DFT results

Task: estimate the GGA-PBEsol result for rubidium calcium zinc fluoride (Rb₂CaZnF₆) (P4/mmm).
Answer: enthalpy of formation -3.00 eV per atom

Q: What does r²SCAN give for vanadium tantalum niobium nitride (VTaNb₂N₄) (P3m1)?
A: The enthalpy of formation is -1.33 eV per atom.

Task: estimate the LDA result for Ge2BiGaSe5 (P3m1).
Answer: enthalpy of formation -0.30 eV per atom

Q: What does PBE+U give for TlS₂VO₈ (P-1)?
A: The enthalpy of formation is -2.01 eV per atom.

Q: What does PET-OMAD-S+D3(BJ) (machine-learned potential) give for ordered Na₀.₅Li₀.₅Se (P-6m2)?
A: The enthalpy of formation is -0.84 eV per atom.

Q: What does r²SCAN+rVV10 give for ordered Ba₀.₅Ca₀.₅HfO₃ (I-42m) (remark: doubtful: it includes the strain energy of another functional's geometry)?
A: The enthalpy of formation is -3.76 eV per atom.

Q: What does GGA-PBE give for copper nickel aluminum selenide (CuNi₄AlSe₈) (F-43m)?
A: The enthalpy of formation is -0.33 eV per atom.

As measured, SnSb2Te4 (R-3m) has a formation enthalpy of -143.6 kJ/mol (298 K, EMF measurements).
Q: What does r²SCAN+rVV10 give for SnSb₂Te₄ (R-3m) (remark: doubtful: it includes the strain energy of another functional's geometry)?
A: The enthalpy of formation is -0.17 eV per atom.

Q: What does GGA-PBE give for InAl₂Bi₃ intermetallic (P3m1) (remark: doubtful: it includes the strain energy of another functional's geometry)?
A: The enthalpy of formation is 0.20 eV per atom.

Task: estimate the r²SCAN result for cesium vanadium sulfide (Cs₄V₂S₅) (Cm) (remark: doubtful: it includes the strain energy of another functional's geometry).
Answer: enthalpy of formation -1.15 eV per atom

Q: What does PBE+rVV10L give for WMoS4 (P-6m2)?
A: The enthalpy of formation is -0.93 eV per atom.

Q: What does r²SCAN give for Ta₂TiAl₉ intermetallic (Fmmm) (remark: doubtful: it includes the strain energy of another functional's geometry)?
A: The enthalpy of formation is -0.40 eV per atom.